DFT results

- LaIrGa3 (100) (I4mm, #107), 4.3 Å thin film: BLYP calculated band-gap energy 0.00 eV
- Y2Co3ZnGe4 (C222, #21): r2SCAN meta-GGA average DOS within approximately ±0.4 eV of the Fermi level 0.571 states/eV per atom, electron spin polarization in an energy window around E_F -10.78 %, largest local magnetic moment (spin contribution) 1.598 Bohr magnetons